With r²SCAN+rVV10, we obtain for Ag1 Cu1 In2 Se2 Te2 (space group C2) a lattice thermal conductivity along the most conductive direction at 300 K (BTE, r2SCAN) of 2.33 W m⁻¹ K⁻¹.
With DFT-r2SCAN, we obtain for Sc2TiO5 (space group Cmcm) (temperature: 300) a lattice thermal conductivity along the most conductive direction at 300 K (BTE, r2SCAN) of 9.75 W m⁻¹ K⁻¹, an average lattice thermal conductivity κL at 300 K without isotope scattering (Boltzmann transport equation, r2SCAN) of 9.23 W m⁻¹ K⁻¹, a 4-phonon to total scattering rate ratio for heat-carrying modes (phonon BTE, r2SCAN, 300 K) of 7.6 %, a κ-weighted median phonon MFP (r2SCAN, BTE, 300 K) of 44.2 nm, a lattice thermal conductivity along the a axis at 300 K from the Boltzmann transport equation with r2SCAN of 9.65 W m⁻¹ K⁻¹ and a r2SCAN lattice thermal conductivity κL in the b direction at 300 K from the phonon Boltzmann equation of 8.25 W m⁻¹ K⁻¹.
With DFT-r2SCAN, we obtain for Rb2K12Se7 (space group R-3) (temperature: 300) a lattice thermal conductivity along the most conductive direction at 300 K (BTE, r2SCAN) of 1.57 W m⁻¹ K⁻¹, an average lattice thermal conductivity κL at 300 K without isotope scattering (Boltzmann transport equation, r2SCAN) of 1.57 W m⁻¹ K⁻¹, a 4-phonon to total scattering rate ratio for heat-carrying modes (phonon BTE, r2SCAN, 300 K) of 9.3 %, a κ-weighted median phonon MFP (r2SCAN, BTE, 300 K) of 32.8 nm, a lattice thermal conductivity along the a axis at 300 K from the Boltzmann transport equation with r2SCAN of 1.56 W m⁻¹ K⁻¹ and a r2SCAN lattice thermal conductivity κL in the b direction at 300 K from the phonon Boltzmann equation of 1.56 W m⁻¹ K⁻¹.
With r²SCAN+rVV10, we obtain for ordered Mg0.5Cd0.5Se (space group I-42d) (temperature: 300) a lattice thermal conductivity along the most conductive direction at 300 K (BTE, r2SCAN) of 5.18 W m⁻¹ K⁻¹, an average lattice thermal conductivity κL at 300 K without isotope scattering (Boltzmann transport equation, r2SCAN) of 5.30 W m⁻¹ K⁻¹, a 4-phonon to total scattering rate ratio for heat-carrying modes (phonon BTE, r2SCAN, 300 K) of 19.4 %, a κ-weighted median phonon MFP (r2SCAN, BTE, 300 K) of 123.5 nm, a lattice thermal conductivity along the a axis at 300 K from the Boltzmann transport equation with r2SCAN of 5.18 W m⁻¹ K⁻¹ and a r2SCAN lattice thermal conductivity κL in the b direction at 300 K from the phonon Boltzmann equation of 5.18 W m⁻¹ K⁻¹.
Calculations on Ba4 O9 Ta2 (space group P321) (temperature: 300) with DFT-r2SCAN yield a lattice thermal conductivity along the most conductive direction at 300 K (BTE, r2SCAN) of 1.54 W m⁻¹ K⁻¹, an average lattice thermal conductivity κL at 300 K without isotope scattering (Boltzmann transport equation, r2SCAN) of 1.49 W m⁻¹ K⁻¹, a 4-phonon to total scattering rate ratio for heat-carrying modes (phonon BTE, r2SCAN, 300 K) of 8.4 %, a κ-weighted median phonon MFP (r2SCAN, BTE, 300 K) of 31.6 nm, a lattice thermal conductivity along the a axis at 300 K from the Boltzmann transport equation with r2SCAN of 1.45 W m⁻¹ K⁻¹ and a r2SCAN lattice thermal conductivity κL in the b direction at 300 K from the phonon Boltzmann equation of 1.45 W m⁻¹ K⁻¹.
Calculations on Ga2 Ge1 Mg1 N4 (space group I-42m) with DFT-r2SCAN yield a lattice thermal conductivity along the most conductive direction at 300 K (BTE, r2SCAN) of 89.47 W m⁻¹ K⁻¹.
Calculations on chalcopyrite cadmium tin diphosphide (space group I-42d) with DFT-r2SCAN yield a lattice thermal conductivity along the most conductive direction at 300 K (BTE, r2SCAN) of 17.67 W m⁻¹ K⁻¹.
Calculations on C2 Na2 Pd1 (space group P-3m1) with r²SCAN+rVV10 yield a lattice thermal conductivity along the most conductive direction at 300 K (BTE, r2SCAN) of 12.20 W m⁻¹ K⁻¹ and an increase in lattice thermal conductivity on isotopic purification at 300 K (dispersion-corrected r2SCAN) of 1.06 %.
Calculations on distrontium stannate (space group P4_2/ncm) with DFT-r2SCAN yield a lattice thermal conductivity along the most conductive direction at 300 K (BTE, r2SCAN) of 2.72 W m⁻¹ K⁻¹.
With r²SCAN+rVV10, we obtain for Sr3Ge2O7 (space group I4/mmm) a lattice thermal conductivity along the most conductive direction at 300 K (BTE, r2SCAN) of 9.99 W m⁻¹ K⁻¹.
Calculations on Ag1 In1 S4 Zn2 (space group I-4) (temperature: 300) with DFT-r2SCAN yield a lattice thermal conductivity along the most conductive direction at 300 K (BTE, r2SCAN) of 4.27 W m⁻¹ K⁻¹, an average lattice thermal conductivity κL at 300 K without isotope scattering (Boltzmann transport equation, r2SCAN) of 4.07 W m⁻¹ K⁻¹, a 4-phonon to total scattering rate ratio for heat-carrying modes (phonon BTE, r2SCAN, 300 K) of 26.0 %, a κ-weighted median phonon MFP (r2SCAN, BTE, 300 K) of 94.1 nm, a lattice thermal conductivity along the a axis at 300 K from the Boltzmann transport equation with r2SCAN of 4.27 W m⁻¹ K⁻¹ and a r2SCAN lattice thermal conductivity κL in the b direction at 300 K from the phonon Boltzmann equation of 4.27 W m⁻¹ K⁻¹.
Calculations on Ga4 Ge1 Sb2 Te1 (space group I-4) (temperature: 300) with r²SCAN+rVV10 yield a lattice thermal conductivity along the most conductive direction at 300 K (BTE, r2SCAN) of 14.07 W m⁻¹ K⁻¹, an average lattice thermal conductivity κL at 300 K without isotope scattering (Boltzmann transport equation, r2SCAN) of 13.67 W m⁻¹ K⁻¹, a 4-phonon to total scattering rate ratio for heat-carrying modes (phonon BTE, r2SCAN, 300 K) of 10.7 %, a κ-weighted median phonon MFP (r2SCAN, BTE, 300 K) of 127.6 nm, a lattice thermal conductivity along the a axis at 300 K from the Boltzmann transport equation with r2SCAN of 14.07 W m⁻¹ K⁻¹ and a r2SCAN lattice thermal conductivity κL in the b direction at 300 K from the phonon Boltzmann equation of 14.07 W m⁻¹ K⁻¹.
With r²SCAN+rVV10, we obtain for Au1 K1 Se2 (space group P4/mbm) a lattice thermal conductivity along the most conductive direction at 300 K (BTE, r2SCAN) of 7.66 W m⁻¹ K⁻¹.
With r²SCAN+rVV10, we obtain for In1 N1 O1 Zn1 (space group Pca2_1) a lattice thermal conductivity along the most conductive direction at 300 K (BTE, r2SCAN) of 29.38 W m⁻¹ K⁻¹.
Calculations on Mg3Se2S (space group Cc) with DFT-r2SCAN yield a lattice thermal conductivity along the most conductive direction at 300 K (BTE, r2SCAN) of 14.16 W m⁻¹ K⁻¹.
Calculations on InO (space group I4/mmm) with DFT-r2SCAN yield a lattice thermal conductivity along the most conductive direction at 300 K (BTE, r2SCAN) of 25.16 W m⁻¹ K⁻¹.
With r²SCAN+rVV10, we obtain for Al2 Ge4 O11 (space group P-1) a lattice thermal conductivity along the most conductive direction at 300 K (BTE, r2SCAN) of 6.66 W m⁻¹ K⁻¹.
Calculations on Be2 Mg1 Te3 (space group Cc) with DFT-r2SCAN yield a lattice thermal conductivity along the most conductive direction at 300 K (BTE, r2SCAN) of 15.81 W m⁻¹ K⁻¹.
Calculations on wolframite indium orthotantalate with DFT-r2SCAN yield a lattice thermal conductivity along the most conductive direction at 300 K (BTE, r2SCAN) of 16.01 W m⁻¹ K⁻¹.
With r²SCAN+rVV10, we obtain for ordered ZnTe0.5Se0.5 (space group P-4m2) (temperature: 300, grain: 1) a lattice thermal conductivity along the most conductive direction at 300 K (BTE, r2SCAN) of 13.47 W m⁻¹ K⁻¹, an average lattice thermal conductivity κL at 300 K without isotope scattering (Boltzmann transport equation, r2SCAN) of 13.61 W m⁻¹ K⁻¹, a 4-phonon to total scattering rate ratio for heat-carrying modes (phonon BTE, r2SCAN, 300 K) of 17.3 %, a κ-weighted median phonon MFP (r2SCAN, BTE, 300 K) of 146.4 nm, a lattice thermal conductivity along the a axis at 300 K from the Boltzmann transport equation with r2SCAN of 13.47 W m⁻¹ K⁻¹ and a r2SCAN lattice thermal conductivity κL in the b direction at 300 K from the phonon Boltzmann equation of 13.47 W m⁻¹ K⁻¹.
With DFT-r2SCAN, we obtain for ordered Sr0.25Ca0.75O (space group Pm-3m) a lattice thermal conductivity along the most conductive direction at 300 K (BTE, r2SCAN) of 11.02 W m⁻¹ K⁻¹.
With r²SCAN+rVV10, we obtain for I1 La1 Tl1 (space group R-3m) a lattice thermal conductivity along the most conductive direction at 300 K (BTE, r2SCAN) of 3.18 W m⁻¹ K⁻¹.
With DFT-r2SCAN, we obtain for Au1 O1 Sc3 (space group Imma) (temperature: 300) (remark: without scattering by electrons; metallic, and in good metals electrons carry most of the heat; the lattice part leaves out scattering by electrons, so may be too high) a lattice thermal conductivity along the most conductive direction at 300 K (BTE, r2SCAN) of 5.65 W m⁻¹ K⁻¹, an average lattice thermal conductivity κL at 300 K without isotope scattering (Boltzmann transport equation, r2SCAN) of 5.31 W m⁻¹ K⁻¹, a lattice thermal conductivity along the a axis at 300 K from the Boltzmann transport equation with r2SCAN of 5.65 W m⁻¹ K⁻¹, a r2SCAN lattice thermal conductivity κL in the b direction at 300 K from the phonon Boltzmann equation of 4.81 W m⁻¹ K⁻¹ and a r2SCAN BTE lattice thermal conductivity along c at 300 K of 5.46 W m⁻¹ K⁻¹.
With DFT-r2SCAN, we obtain for B3 O6 Sc1 (space group Ibam) (temperature: 300) a lattice thermal conductivity along the most conductive direction at 300 K (BTE, r2SCAN) of 9.55 W m⁻¹ K⁻¹, an average lattice thermal conductivity κL at 300 K without isotope scattering (Boltzmann transport equation, r2SCAN) of 7.18 W m⁻¹ K⁻¹, a 4-phonon to total scattering rate ratio for heat-carrying modes (phonon BTE, r2SCAN, 300 K) of 8.0 %, a κ-weighted median phonon MFP (r2SCAN, BTE, 300 K) of 14.2 nm, a lattice thermal conductivity along the a axis at 300 K from the Boltzmann transport equation with r2SCAN of 5.89 W m⁻¹ K⁻¹ and a r2SCAN lattice thermal conductivity κL in the b direction at 300 K from the phonon Boltzmann equation of 5.65 W m⁻¹ K⁻¹.
With DFT-r2SCAN, we obtain for Ag1 Gd1 Te2 (space group P-42_1m) (temperature: 300) (remark: without scattering by spins) a lattice thermal conductivity along the most conductive direction at 300 K (BTE, r2SCAN) of 0.98 W m⁻¹ K⁻¹, an average lattice thermal conductivity κL at 300 K without isotope scattering (Boltzmann transport equation, r2SCAN) of 0.98 W m⁻¹ K⁻¹, a lattice thermal conductivity along the a axis at 300 K from the Boltzmann transport equation with r2SCAN of 0.98 W m⁻¹ K⁻¹, a r2SCAN lattice thermal conductivity κL in the b direction at 300 K from the phonon Boltzmann equation of 0.98 W m⁻¹ K⁻¹ and a r2SCAN BTE lattice thermal conductivity along c at 300 K of 0.98 W m⁻¹ K⁻¹.
With DFT-r2SCAN, we obtain for In1 Nb3 O9 (space group Cc) (temperature: 300) a lattice thermal conductivity along the most conductive direction at 300 K (BTE, r2SCAN) of 4.69 W m⁻¹ K⁻¹, an average lattice thermal conductivity κL at 300 K without isotope scattering (Boltzmann transport equation, r2SCAN) of 4.11 W m⁻¹ K⁻¹, a 4-phonon to total scattering rate ratio for heat-carrying modes (phonon BTE, r2SCAN, 300 K) of 4.6 %, a κ-weighted median phonon MFP (r2SCAN, BTE, 300 K) of 35.5 nm, a lattice thermal conductivity along the a axis at 300 K from the Boltzmann transport equation with r2SCAN of 3.47 W m⁻¹ K⁻¹ and a r2SCAN lattice thermal conductivity κL in the b direction at 300 K from the phonon Boltzmann equation of 4.17 W m⁻¹ K⁻¹.
With DFT-r2SCAN, we obtain for ordered Mg0.5Zn0.5S (space group Pna2_1) (temperature: 300) a lattice thermal conductivity along the most conductive direction at 300 K (BTE, r2SCAN) of 13.39 W m⁻¹ K⁻¹, an average lattice thermal conductivity κL at 300 K without isotope scattering (Boltzmann transport equation, r2SCAN) of 13.14 W m⁻¹ K⁻¹, a 4-phonon to total scattering rate ratio for heat-carrying modes (phonon BTE, r2SCAN, 300 K) of 8.3 %, a κ-weighted median phonon MFP (r2SCAN, BTE, 300 K) of 178.4 nm, a lattice thermal conductivity along the a axis at 300 K from the Boltzmann transport equation with r2SCAN of 12.17 W m⁻¹ K⁻¹ and a r2SCAN lattice thermal conductivity κL in the b direction at 300 K from the phonon Boltzmann equation of 12.61 W m⁻¹ K⁻¹.
Calculations on Ba1 Bi1 Se3 (space group P2_12_12_1) with DFT-r2SCAN yield a lattice thermal conductivity along the most conductive direction at 300 K (BTE, r2SCAN) of 0.52 W m⁻¹ K⁻¹.
Calculations on Cd1 Ga1 Sb1 Te1 (space group R3m) with DFT-r2SCAN yield a lattice thermal conductivity along the most conductive direction at 300 K (BTE, r2SCAN) of 7.90 W m⁻¹ K⁻¹.
Calculations on Ga4 Ge1 Sb2 Se1 (space group I-42m) with r²SCAN+rVV10 yield a lattice thermal conductivity along the most conductive direction at 300 K (BTE, r2SCAN) of 10.22 W m⁻¹ K⁻¹.
Calculations on As4 Ge1 Sn1 Zn2 (space group I-4) with DFT-r2SCAN yield a lattice thermal conductivity along the most conductive direction at 300 K (BTE, r2SCAN) of 16.24 W m⁻¹ K⁻¹.
With r²SCAN+rVV10, we obtain for P1 Sb3 Sn2 Zn2 (space group C2) a lattice thermal conductivity along the most conductive direction at 300 K (BTE, r2SCAN) of 10.94 W m⁻¹ K⁻¹.